First-principles data

* interstitial O near SiO2 on the (0001)/(000-1) faces of 4H-SiC, model 3, 0.7 Å into the amorphous SiO2 from interface 1, the Si face, (0001), of 4H-SiC against SiO2, bonded to 1 C + 1 Si at charge +2, bonded to 2 Si at charge -2: HSE06 (remark: one site in one model; a metastable level; this method missed its lab check) ε(+2/+1) − E_VBM, 4H-SiC 0.62 eV, +2/+1 transition level below the CBM of 4H-SiC 2.52 eV, E(+2/+1) − EV, with EV of amorphous SiO2 3.16 eV, conduction band minimum of amorphous SiO2 minus the (+2/+1) charge transition level 4.31 eV, ε(+1/0) − E_VBM, 4H-SiC 0.28 eV, +1/0 transition level below the CBM of 4H-SiC 2.85 eV
* Al(CH3)I2* → Al(CH3)I* + I* on Al/Cu-terminated θ-CuAl2(101): rev-vdW-DF2 (remark: this method missed its lab check; the saddle has no imaginary mode on a rigid slab; the saddle is mainly another motion than the bond's breaking) activation energy (Ea) relative to the adsorbed reactant state 0.00 eV, saddle-point energy with respect to the gaseous reactant -1.68 eV
* interstitial H near the interfaces of HfO2 on an interfacial SiO2 layer on Si(001), 2.0 Å into amorphous HfO2 from interface 3 (the second SiO2/HfO2 interface), bonded to 1 O at charge +1 and to 2 Hf at charge -1: r2SCAN (remark: one site in one model; its depth differs with its charge; the same calculation in HSE06 missed its lab check) defect level (+1/-1) above EV of silicon 0.08 eV
* amorphous Ga2O3, O atom (bonded to 3 Ga; 2.70 Å from the defect) at an O vacancy (charge 0; the missing O was bonded to 3 Ga; nearest metals Ga at 1.6 Å, Ga at 1.7 Å, Ga at 1.8 Å, Ga at 3.2 Å and Ga at 3.4 Å): HSE06 on r²SCAN geometries (remark: such values missed their lab check; a learned potential made the glass) ¹⁷O quadrupole coupling constant (C_Q) 6.23 MHz
* outward hopping of atomic phosphorus at Si-terminated tetragonal MoSi2(112), 1.2 P atoms/nm², from the lowest-energy site at a depth of 2.15–4.3 Å to the lowest-energy site within 2.15 Å below the surface: RPBE on rescaled rev-vdW-DF2 geometries (remark: not checked against measurements; metastable, as a structure with a displaced host atom lies over 1 eV lower; the saddle leads to a state with a displaced host atom; not the effective barrier, as the route passes a lower minimum that would trap the atom) transition-state energy relative to the initial state, excluding zero-point energy 0.13 eV
* uncovered (110) face of molybdenum, band of the skeletal bend at CH bonded to two C and two Mo (mixed with the Mo-C stretch of CH bonded to two C and Mo; the lower in wavenumber of 2 such; 2 modes per cell) at the reacting site after the step aniline → NHPh* + H* (aniline dissociates at a bond to H), A_cell = 1.1 nm²: r²SCAN+rVV10 (remark: such values missed their lab check in r2SCAN+rVV10; the product may have lower forms) intensity-weighted band center in the harmonic approximation 519 1/cm, vibrational wavenumber in the harmonic approximation with hydrogen exchanged for deuterium 509 1/cm
* rearranged form of bare monoclinic HfO2(001), then modified (added HCl: 0.9 per nm²), recoil ejection of Hf from the surface, kick along the outward normal to the Hf atom, which has 5 Hf-O and 1 Hf-Cl bonds to the surface and lies 1.97 Å below the highest atom, 1.06 nm² cell at 0 K: r2SCAN (remark: not checked against measurements) neutral Hf removal energy at frozen geometry 24.25 eV
* a-InGaZnO (In:Ga:Zn = 2:1:2), O atom (bonded to 3 In and 1 Ga; 3.80 Å from the defect) at an O vacancy (charge 0; the missing O was bonded to 2 In and 1 Ga; nearest metals In at 1.5 Å, In at 2.0 Å, Ga at 2.1 Å, Ga at 3.2 Å and Zn at 3.4 Å): LAK on r²SCAN geometries (remark: such values missed their lab check; a learned potential made the glass) ¹⁷O quadrupole coupling constant (C_Q) 1.37 MHz
* an extra F atom in amorphous Ta4N, mean over cells, without zero-point energy: r2SCAN (remark: not checked against measurements; a most stable site has a host atom moved to another place, and a lower one may have been missed; a learned potential made the glass) solution energy Es per dissolved atom at the energetically preferred site, from F2 gas -3.34 eV
* reaction Ni(EtCp)2* → Ni(EtCp)* + (EtCp)* on Ni/Si-terminated NiSi(111) precovered with 2.6 N(CH3)2 per nm², lateral cell area: 1.54 nm²: r²SCAN+rVV10//rev-vdW-DF2 (remark: the same calculation in rev-vdW-DF2 missed its lab check on clean surfaces' barriers; a lower path may have been missed; any barrier to entering the layer is left out; only an estimate, as no saddle converged) saddle-point energy with respect to the gaseous reactant -0.19 eV
* Ni(111) with an adatom, reaction Ni(PF3)2* + PF3(g) → Ni(PF3)3* at the added Ni atom (originally bonded to 3 Ni), A = 1.30 nm² per surface cell: RPBE//r²SCAN+rVV10 (remark: not checked against measurements; a state may be metastable) reaction energy of the ligand's uptake -0.23 eV
* diffusion of zinc along a Σ7 (321)[-111] symmetrical tilt grain boundary in face-centered cubic rhodium: r2SCAN (remark: this method missed its lab check) E(substitutional Zn) − E(most stable Zn state there) 0.00 eV, energy of the Zn_Rh–V_Rh pair relative to the most stable Zn state there 0.88 eV, ΔE_int for Zn (interstitial or interstitialcy, relative to the most stable Zn state there) 1.06 eV
* wurtzite GaN co-doped with Ca (25% of cation sites) and Nb (12.5% of cation sites), stress-free, Ga30Ca12Nb6N48 SQS supercell, one configuration, monodomain: r²SCAN+rVV10 (remark: functionals disagree widely) e33^clamped-ion -0.79 C/m², ionic contribution to the piezoelectric coefficient e33 1.06 C/m²
* uncovered (111) face of iridium, band of the symmetric Ir-Si stretch of Si bonded to two C and two Ir (mixed with the skeletal bend at Si bonded to two C and two Ir; one mode per cell) at the reacting site after the step SiMe3* → SiMe2* + Me* (earlier: SiMe3(NMe2) dissociates at its bond to NMe2), A_cell = 1.0 nm²: PBEsol (remark: such values missed their lab check in r2SCAN+rVV10; the product may have lower forms) harmonic wavenumber 334 1/cm
* gaseous BiPh, name: phenylbismuth: G0W0@ωB97X-D3(BJ)//ωB97X-D3(BJ) (remark: not checked against measurements) electron binding energy of occupied level 7, numbered downward from the highest with degenerate levels taken together 12.2 eV, electron binding energy of occupied level 8, numbered downward from the highest with degenerate levels taken together 12.6 eV, electron binding energy of occupied level 9, numbered downward from the highest with degenerate levels taken together 12.9 eV, electron binding energy of occupied level 10, numbered downward from the highest with degenerate levels taken together 13.4 eV, electron binding energy of occupied level 11, numbered downward from the highest with degenerate levels taken together 14.5 eV, electron binding energy of occupied level 12, numbered downward from the highest with degenerate levels taken together 14.9 eV
* H2O2 on an otherwise clean Al(111) surface, coverage 0.91 per nm², reacted: split into OH2 (on Al) and O (on Al), 1 O-O and 1 O-H bonds opened and 1 O-H bond formed: RPBE (remark: the same calculation in r2SCAN+rVV10 missed its lab check) ΔE_ads, reactive, from the gas phase (exothermic < 0) -5.32 eV
* CuAu-type InGaAs2, S(As)–H(i) complex, ordered alloy, lowest-energy configuration for each charge state: HSE06 (remark: not checked against measurements) relaxation volume in charge state 0 4.7 Å^3, strain derivative of the formation energy in charge state 0 under tensile biaxial strain in the (001) plane -35 meV/%, minimum strain derivative of the defect formation energy over orientations, uniaxial tension along [100] of the tetragonal cell, charge state 0 -39 meV/%, maximum strain derivative of the defect formation energy over orientations, uniaxial tension along [100] of the tetragonal cell, charge state 0 5 meV/%
* cubic Y2O3 (Ia-3), F(O)–Si(Y) complex, charge +2, on the Y site with 6 O at 2.25 to 2.33 Å, atom: Si with 4 O at 1.68 to 1.69 Å, part of the defect: PBEsol ΔSCF on r²SCAN geometries (remark: such values missed their lab check; the frozen core may make Si's shifts 10 to 20% too large) Si 2p core-level binding energy shift relative to substitutional Si on the Y site in charge state +1 0.22 eV
* 4-layer MoSe2 slab with the stacking sequence AbA/BcB/CaC/BcB, stacking notation starts at the bottom, capitals mark anions: rev-vdW-DF2 (remark: not checked against measurements; sensitive to the choice of valence shells) binding energy per pair of adjacent layers 22.61 meV/Å^2
* alpha-quartz GeO2, Hf(Ge)–V(O) complex, charge +1, spin 1/2, about C1 symmetry, nucleus: O with 2 Ge at 1.74 to 1.77 Å, 1.77 Å from the atom with the most spin: r²SCAN on HSE06 geometries (remark: this charge is never the stable one; in a test radical the isotropic part was over 25% off the all-electron value) ¹⁷O A_iso -85.5 MHz, ¹⁷O anisotropic HFCC A_aniso (A∥ = A_iso + 2A_aniso) -12.6 MHz
* Cu (Fm-3m), brittle cleavage along a (100) sheet of Al solutes occupying Cu lattice sites, Γ_Al = 3.92 nm⁻² (1 per 4 primitive 2D cells), cell charge q = 0, cleaved between atomic planes spaced by 1.79 Å: RPBE on rescaled r²SCAN geometries (remark: not checked against measurements) W_sep(with Al) − W_sep(pure) per Al atom for rigid cleavage 0.06 eV, maximum traction under rigid separation (estimated at the r2SCAN peak-traction opening) 18.3 GPa, relative change in cohesive strength vs. the pure crystal (estimated at the r2SCAN peak-stress separation) 0.2 %
* 4H-SiC (P63mc), point defect Tc(Si), 4H polytype, charge 0, spin 1/2, on the quasi-cubic site of Si, about C1 symmetry, nucleus: Si with 4 C at 1.87 to 1.89 Å, 3.1 Å from the atom with the most spin: HSE06 Voronoi atomic spin population ρ 0.009 electrons, s-projected spin magnetization within the atom's PAW sphere 0.002 electrons, PAW-sphere p spin population of the atom 0.005 electrons
* first transition state for cleavage of the Si-N bond in the silicon nitride cluster model Si(OH)3-NHSiH3 by aqueous OH⁻, 1 further explicit water, etchant at 1 mol/L, associative path; at this point: Si-O forms and H transfer: B3LYP-D4/C-PCM interatomic distance r(Si-N) for the bond to the departing group 1.725 Å, modulus of the imaginary frequency ωi 198 1/cm, d(Si–O) of the forming bond 2.408 Å, angle between the incoming and leaving groups at the reaction center 84 degrees
* reaction Ru(EtCp)(dmpd)* → Ru(CH3C(CH)CHC(CH2)CH3)(EtCp)* + H* on Ru(10-15) precovered with 5.9 NH per nm², 1.69 nm² cell, dmpd: 2,4-dimethylpentadienyl: rev-vdW-DF2 (remark: the layer rearranges into a higher form than its reference, and a lower one may exist; the search may have missed a lower arrangement of the layer) length of the breaking C-H bond in the transition state 1.55 Å, transition-state imaginary-mode wavenumber with immobile slab atoms, sign dropped 819 1/cm, q_ads(TS), net Bader charge -0.43 e, zero-point vibrational energy correction to the forward reaction barrier -0.10 eV